Computed values

| Compound | Space group | Method | Result |
|---|---|---|---|
| orthorhombic YbBi$_{2}$ | Cmcm, No. 63 | r2SCAN+rVV10 | density 11.19 g/cm³; decomposition energy (negative if stable) -31 meV atom⁻¹; E$_{coh}$ per atom 3.10 eV/atom; DOS at the Fermi level 0.53 per eV per atom |
| monoclinic Ta$_{2}$BeB | P2$_{1}$/m, No. 11 | DFT (r2SCAN) | density 13.20 g/cm³; decomposition energy (negative if stable) -47 meV atom⁻¹; E$_{coh}$ per atom 7.11 eV/atom; DOS at the Fermi level 0.34 per eV per atom |
| tetragonal Ba$_{24}$Ge$_{7}$MoO$_{40}$ | I$\bar{4}$m2, No. 119 | r2SCANh | density 6.04 g/cm³; decomposition energy (negative if stable) 20 meV atom⁻¹ |
| tetragonal ordered MgTe$_{0.75}$Se$_{0.25}$ | P$\bar{4}$m2, No. 115 | r2SCAN+rVV10 | density 3.70 g/cm³; decomposition energy (negative if stable) 19 meV atom⁻¹; E$_{coh}$ per atom 3.31 eV/atom |
| orthorhombic V$_{5}$GaC$_{2}$ | Immm, No. 71 | r2SCANh | density 6.46 g/cm³; decomposition energy (negative if stable) 57 meV atom⁻¹ |
| PrBi2O4Cl | P4/mmm | vdW-DF-cx | density 7.89 g/cm³; decomposition energy (negative if stable) -58 meV atom⁻¹ |
| hexagonal PrPdCd | P$\bar{6}$2m, No. 189 | DFT (r2SCAN) | density 8.56 g/cm³; decomposition energy (negative if stable) -16 meV atom⁻¹; DOS at the Fermi level 0.68 per eV per atom |
| tetragonal LiAu$_{6}$Zn$_{2}$ | P4$_{2}$/mnm, No. 136 | DFT (r2SCAN) | density 15.22 g/cm³; decomposition energy (negative if stable) 9 meV atom⁻¹; E$_{coh}$ per atom 3.05 eV/atom; DOS at the Fermi level 0.25 per eV per atom |